DFT results

NiFe, (110)-oriented slab, around 10 Å thick, {110} surface in the parent cubic setting, substitutional Mn on the outermost Fe sites; PBEsol; density of states within about 0.2 eV of the Fermi level 0.921 states/eV per atom; spin polarisation near the Fermi level -61.05 %; largest spin moment on one atom 3.765 μB
MnP-type RhSb (001), 15.8 Å thick layer; HSEsol; density of states within about 0.2 eV of the Fermi level 0.297 states/eV per atom
InAlNSb (space group P3m1); PBEsol; density of states within about 0.2 eV of the Fermi level 0.242 states/eV per atom
Fe3Al (space group I4/mmm), (100) surface, 10.0 Å film; HSE06 (remark: doubtful: the run may have ended in a false, metastable or unconverged electronic or spin state); density of states within about 0.2 eV of the Fermi level 0.263 states/eV per atom; spin polarisation near the Fermi level -20.23 %
Sc₂Ru₃Al (010) (space group Cmmm), 19.7 Å thick layer; LDA; density of states within about 0.2 eV of the Fermi level 0.975 states/eV per atom
CoSeS (space group P3m1); HSE06; density of states within about 0.2 eV of the Fermi level 0.350 states/eV per atom; mean Fermi velocity 6.603 10⁵ m/s
ScNiP (010) (space group Pnma), 5.6 Å thick layer; r2SCAN; density of states within about 0.2 eV of the Fermi level 0.639 states/eV per atom
V₅Cr (101̄0) (space group P6₃/mmc), 4.3 Å thick layer; LDA; density of states within about 0.2 eV of the Fermi level 1.735 states/eV per atom
ScRuNiSi₂ (100) (space group I4̄m2), 9.6 Å thick layer; r2SCAN; density of states within about 0.2 eV of the Fermi level 0.484 states/eV per atom
CaLaRh₄In₂ (112̄0) (space group P6̄m2), 4.5 Å thick layer; PBEsol; density of states within about 0.2 eV of the Fermi level 0.907 states/eV per atom
Co₃Ga₂Al₂ (0001) (space group R3̄m), 12.8 Å thick layer; HISS; density of states within about 0.2 eV of the Fermi level 0.558 states/eV per atom
Cu3GeO4, (010) film, about 11 Å thick (on the ordered crystal's own axes), with S for the outermost O; HSE06; density of states within about 0.2 eV of the Fermi level 0.085 states/eV per atom; spin polarisation near the Fermi level -8.58 %; largest spin moment on one atom 0.452 μB
WRu3Al2, (110) film, about 8 Å thick ({110} on the underlying cubic axes), with Ga for the outermost Al; r2SCAN; density of states within about 0.2 eV of the Fermi level 0.573 states/eV per atom
WRh (100) (space group Pmma), 13.2 Å thick layer; PBEsol; density of states within about 0.2 eV of the Fermi level 0.751 states/eV per atom
VAu (100) (space group P2₁/m), 5.5 Å thick layer; PBEsol; density of states within about 0.2 eV of the Fermi level 0.878 states/eV per atom
NbNiAs (001) (space group Pnma), 7.2 Å thick layer; SG4; density of states within about 0.2 eV of the Fermi level 0.629 states/eV per atom
V3Ag2 (space group I4/mmm); r2SCAN+SOC; density of states within about 0.2 eV of the Fermi level 0.742 states/eV per atom
AuCu₂Zn (100) (space group I4/mmm), 5.6 Å thick layer; PBEsol; density of states within about 0.2 eV of the Fermi level 0.314 states/eV per atom
Y₂RhGa₃ (101̄0) (space group P6₃/mmc), 14.2 Å thick layer; HSE06; density of states within about 0.2 eV of the Fermi level 0.350 states/eV per atom
Y₃Cu₂Zn₄ (space group C2/m); HSE06; density of states within about 0.2 eV of the Fermi level 0.655 states/eV per atom
Ca2Pd6As3 (space group P-62m), (10-10) surface, 6.3 Å film; r2SCAN+SOC; density of states within about 0.2 eV of the Fermi level 0.676 states/eV per atom
CuAl₅ (101) (space group P4/mmm), 5.4 Å thick layer; vdW-DF3-opt2; density of states within about 0.2 eV of the Fermi level 0.491 states/eV per atom
LaZnSi (112̄0) (space group P6̄m2), 4.2 Å thick layer; HSE06; density of states within about 0.2 eV of the Fermi level 0.928 states/eV per atom
TaMoSi (001) (space group Pnma), 8.0 Å thick layer; vdW-DF2; density of states within about 0.2 eV of the Fermi level 0.805 states/eV per atom